Simulation summary

Calculations on NbC [P63/mmc] with r²SCAN yield a magnetic moment of 0.00 μB/atom.
Calculations on SnNi2Zr2 [P4/mbm] with r²SCAN yield a magnetic moment of 0.00 μB/atom.
Calculations on Sc2Mg5Sn2C [R-3m] with GGA-PBEsol yield a magnetic moment of 0.00 μB/atom.
With r2SCANh, we obtain for Mo3Al4Zn4O16 [P63mc] a magnetic moment of 0.00 μB/atom.
With r2SCAN+rVV10, we obtain for NaGe2N3 [Cmc21] a magnetic moment of 0.00 μB/atom.
Calculations on Ba2PdThO6 [Fm-3m] with HSE yield a magnetic moment of 0.00 μB/atom.
With r2SCAN+rVV10, we obtain for NaSH [P21/m] a magnetic moment of 0.00 μB/atom.
Calculations on Ni2CeLiP2 [P-3m1] with r²SCAN yield a magnetic moment of 0.00 μB/atom.
Calculations on Re2Bi4O13 [Pc] with r2SCAN+rVV10 yield a magnetic moment of 0.00 μB/atom.
With GGA-PBE, we obtain for SnCu2Li [P63/mmc] a magnetic moment of 0.00 μB/atom.
With r²SCAN, we obtain for IrReHf2 [P4/mmm] a magnetic moment of 0.00 μB/atom.
Calculations on CuYPbTe2Se [Cmcm] with r²SCAN yield a magnetic moment of 0.00 μB/atom.